r²SCAN+rVV10 run on HfS₂ monolayer/Ti₂CCl₂ interface finished: work of separation without relaxation = 0.240 J/m^2, vertical distance between the monolayer and the surface = 3.31 Å, WF of the contact = 4.64 eV, vacuum level shift on adding the 2D layer = 0.502 eV
r2SCAN run on LiCuMg₃S₄ (R3m) finished: cell volume per atom = 16.5 A^3/atom
r2SCAN run on Ni3Al (I4/mmm) finished: cell volume per atom = 11.0 A^3/atom
r²SCAN+rVV10 run on trigonal La₂O₂S (01-11) on trigonal La₂O₂Se (01-11) finished: ideal work of separation (W_sep) = 1.52 J/m^2, shortest interatomic distance across the interface = 2.42 Å, interface dipole barrier = -0.206 eV
r²SCAN+rVV10 run on cubic SrS (100) on orthorhombic Zn₂SnO₄ (001) [spinel (100)] finished: ideal work of separation (W_sep) = 1.27 J/m^2, shortest interatomic distance across the interface = 2.26 Å, interface dipole barrier = -0.202 eV
r²SCAN+rVV10 run on cubic Au (100) on monoclinic ZrO₂ (11-1), coincidence cell 2 finished: shortest interatomic distance across the interface = 2.19 Å, interface dipole barrier = 0.499 eV
r²SCAN+rVV10 run on cubic SrCl₂ (110) on cubic HfO₂ (110) finished: ideal work of separation (W_sep) = 1.41 J/m^2, shortest interatomic distance across the interface = 2.48 Å, interface dipole barrier = -0.392 eV
r²SCAN+rVV10 run on P63mc BeO(10-10) on R-3m LaCuO2(01-12) finished: ideal work of separation (W_sep) = 0.988 J/m^2, shortest interatomic distance across the interface = 1.61 Å, interface dipole barrier = 0.648 eV